B2 NiAl in Pm-3m by r2SCAN meta-GGA (remark: without LO-TO splitting) -> top optical phonon 311 cm-1